Computed values

Formula & Symmetry & Functional & Silver electric field gradient (Vzz) [×10²¹ V/m²] & Ag quadrupolar asymmetry parameter ηQ & Ruthenium electric field gradient (Vzz) [×10²¹ V/m²] & Ru quadrupolar asymmetry parameter ηQ & Unsigned quadrupole coupling constant (QCC) of Ru [MHz] & Highest zero-field quadrupole resonance frequency of the Ru nuclei [MHz] \\
\hline
Ag2Ru2O7 & Fd-3m, cubic & r²SCAN & 6.62 & 0.33 & -4.39 & 0.61 & 48.9 & 13.8 \\